Calculated properties

Calculations on CoVS₃ (P2₁/m, No. 11) with r2SCAN+rVV10 shifted to the HSE06 gap yield a nb(589 nm) of 4.28, a refractive index nearly perpendicular to (100) at a wavelength of 589 nm of 4.05 and a refractive index (589 nm, 4° from c) of 4.95.

Calculations on In(NO₃)₃·5H₂O (C2/c, No. 15) with r2SCAN+rVV10 shifted to the HSE06 gap yield a n (λ = 589 nm, E at 29° to a) of 1.55, a refractive index (589 nm, 29° from c) of 1.63 and a nb(589 nm) of 1.64.

Calculations on Rb₂NiPt₂S₄ (Fmmm, No. 69) with r2SCAN+rVV10 shifted to the HSE06 gap yield a refractive index na at 589 nm of 2.71, a nb(589 nm) of 2.63 and a refractive index along the c axis at 589 nm of 2.94.

Calculations on NaAgCaBr₄ (Imma, No. 74) with r2SCAN+rVV10 shifted to the HSE06 gap yield a refractive index na at 589 nm of 1.81, a nb(589 nm) of 1.84 and a refractive index along the c axis at 589 nm of 1.83.

Calculations on Na₃Cr₂SbTe₆ (C2/m, No. 12) with r2SCAN+rVV10 shifted to the HSE06 gap yield a refractive index (589 nm, 6° from c) of 3.69, a refractive index nearly perpendicular to (100) at a wavelength of 589 nm of 4.08 and a nb(589 nm) of 4.38.

Calculations on Na₂YUTe₄ (P2/m, No. 10) with r2SCAN+rVV10 shifted to the HSE06 gap yield a refractive index na at 589 nm of 2.40, a nb(589 nm) of 2.53 and a n(589 nm, E ⊥ ab) of 2.65.

Calculations on NaAcF₄ (P4/mmm, No. 123) with r2SCAN shifted to the HSE06 gap yield a refractive index at 589 nm (E ⊥ c) of 1.49 and a refractive index along the c axis at 589 nm of 1.47.

Calculations on K₂UBr₄Cl₂ (C2/m, No. 12) with r2SCAN+U shifted to the HSE06 gap yield a n (λ = 589 nm, E at 22° to a) of 1.74, a nb(589 nm) of 1.77 and a refractive index (589 nm, 13° from c) of 1.78.

With r2SCAN+rVV10 shifted to the HSE06 gap, we obtain for CsNaZrSe₃ (Cmcm, No. 63) a refractive index na at 589 nm of 2.38, a nb(589 nm) of 2.38 and a refractive index along the c axis at 589 nm of 2.71.

Calculations on Li₂NpPuBr₈ (P1̄, No. 2) with r2SCAN+rVV10 shifted to the HSE06 gap yield a n (λ = 589 nm, E at 41° to a) of 1.84, a n (λ = 589 nm, E at 47° to b) of 1.92 and a refractive index (589 nm, 16° from c) of 1.99.

With r2SCAN+rVV10 shifted to the HSE06 gap, we obtain for Sn(HF₂)F₃ (C2/c, No. 15) a nb(589 nm) of 1.44, a n (λ = 589 nm, E at 19° to a) of 1.47 and a refractive index (589 nm, 51° from c) of 1.50.

Calculations on K₄CeTb₃S₈ (R3̄m, No. 166) with r2SCAN+rVV10 shifted to the HSE06 gap yield a refractive index at 589 nm (E ⊥ c) of 2.10 and a refractive index along the c axis at 589 nm of 1.99.

Calculations on Zn₂NCl (Pna2₁, No. 33) with r2SCAN shifted to the HSE06 gap yield a refractive index na at 589 nm of 2.05, a nb(589 nm) of 2.09 and a refractive index along the c axis at 589 nm of 2.09.

With r2SCAN+rVV10 shifted to the HSE06 gap, we obtain for Cs₂CeSm₂S₆ (C2/m, No. 12) a n(589 nm, E ⊥ ab) of 2.14, a refractive index na at 589 nm of 2.40 and a nb(589 nm) of 2.41.

With r2SCAN shifted to the HSE06 gap, we obtain for KLuMnS3 (Cmcm) a refractive index na at 589 nm of 2.34, a nb(589 nm) of 2.12 and a refractive index along the c axis at 589 nm of 2.37.

With r2SCAN shifted to the HSE06 gap, we obtain for ZnBeSe₂ (Cm, No. 8) a nb(589 nm) of 2.51, a n (λ = 589 nm, E at 4° to a) of 2.51 and a refractive index (589 nm, nearly ⊥ ab plane) of 2.54.